We ran r²SCAN+SOC on the (110) Mg3SnZn2 surface (P4/mmm) (9.4-Å-thick slab) and found that its work function Φ is 3.7 eV.

We ran DFT-r2SCAN on the (001) CoCr surface (Pmma) (17.2-Å-thick slab) and found that its mean nearest-neighbour (NN) spacing is 2.403 Å, its geometric slab thickness excluding atomic radii is 15.52 Å and its min. internuclear distance is 2.342 Å.